Relaxed structures from a DFT study of the recoil ejection of Al from the surface of initially bare Al(111), then modified (added O: 14.5 per nm²)

They can include metastable forms, forms that only their symmetry keeps from distorting, and reference structures, such as a clean host or a free molecule. Many lattices were held, and may come from another functional. Learned potentials proposed many of the starting structures, and made any amorphous part.

A slab (60 Al and 12 O atoms), relaxed in r2SCAN with the first 24 atoms held:
72
Lattice="9.7696 0 0 -4.8848 8.4608 0 0 0 24" pbc="T T F"
Al 3.256 0 2
Al 8.141 0 2
Al 0.814 1.41 2
Al 5.699 1.41 2
Al -1.628 2.82 2
Al 3.256 2.82 2
Al 0.814 4.23 2
Al 5.699 4.23 2
Al -1.628 5.641 2
Al 3.256 5.641 2
Al -4.071 7.051 2
Al 0.814 7.051 2
Al 1.628 0 4.303
Al 6.513 0 4.303
Al -0.814 1.41 4.303
Al 4.071 1.41 4.303
Al 1.628 2.82 4.303
Al 6.513 2.82 4.303
Al -0.814 4.23 4.303
Al 4.071 4.23 4.303
Al -3.256 5.641 4.303
Al 1.628 5.641 4.303
Al -0.814 7.051 4.303
Al 4.071 7.051 4.303
Al 2.434 1.397 6.647
Al 7.319 1.397 6.647
Al -0.009 2.807 6.647
Al 4.876 2.807 6.647
Al 2.434 4.217 6.647
Al 7.319 4.217 6.647
Al -0.009 5.627 6.647
Al 4.876 5.627 6.647
Al -2.451 7.037 6.647
Al 2.434 7.037 6.647
Al -0.008 8.447 6.647
Al 4.876 8.447 6.647
Al 0.808 1.403 8.961
Al 5.693 1.402 8.961
Al 3.251 2.812 8.961
Al 8.136 2.813 8.961
Al 0.808 4.223 8.961
Al 5.693 4.223 8.961
Al -1.634 5.633 8.961
Al 3.251 5.633 8.96
Al 0.808 7.043 8.961
Al 5.693 7.043 8.961
Al -1.634 8.453 8.96
Al 3.251 8.453 8.961
Al 4.059 1.393 11.332
Al 8.944 1.393 11.332
Al 1.616 2.803 11.332
Al 6.501 2.803 11.332
Al -0.826 4.213 11.332
Al 4.059 4.213 11.332
Al 1.616 5.623 11.332
Al 6.501 5.623 11.332
Al -0.826 7.033 11.332
Al 4.059 7.034 11.332
Al -3.269 8.443 11.332
Al 1.616 8.444 11.332
O 2.431 1.393 12.047
O 7.315 1.393 12.047
O -0.012 2.803 12.048
O 4.873 2.803 12.047
O 2.431 4.213 12.047
O 7.315 4.213 12.048
O -0.012 5.623 12.048
O 4.873 5.623 12.048
O -2.454 7.034 12.047
O 2.43 7.034 12.047
O -0.012 8.444 12.047
O 4.873 8.444 12.048
